DFT results

compound; system; method; remark; mean Born effective charge of Al along a [e]; mean Born effective charge of Al along b [e]; mean Born effective charge of Al along c [e]; mean Born effective charge of Ti along a [e]; mean Born effective charge of Ti along b [e]; mean Born effective charge of Ti along c [e]
rutile TiO2 with 2 Al_Ti and 1 V_O per 8-f.u. cell; (110) film, biaxial strain ε = +2%, minimum-energy configuration among those sampled, Cm space group, ideal rutile coordinates with a ≤ b; PBEsol on r2SCAN+rVV10 geometries; not checked against measurements; 3.47; 3.47; 3.56; 5.27; 5.27; 6.19
Al-doped rutile TiO2 with 1 Al replacing Ti and 1 interstitial H per 8 formula units; (001) film at a biaxial strain of +2%, lowest-energy atomic arrangement found, space group P1, ideal rutile basis with a ≤ b; PBEsol on r2SCAN+rVV10 geometries; not checked against measurements; 3.57; 3.50; 3.92; 5.44; 5.62; 6.92